We ran r²SCAN+U+rVV10 on CoNpI<sub>6</sub> in C2/m and found that its m<sub>e</sub>* (DOS) is 7.8 mₑ, its conduction band effective density of states N<sub>c</sub> at 300 K is 5.4e+20 cm^-3, its separation between the lowest conduction band and the next one of the same spin is 0.01 eV, its hole effective mass is 4.0 mₑ, its valence-band density-of-states effective mass is 6.3 mₑ and its VB effective density of states at 300 K is 3.9e+20 cm^-3.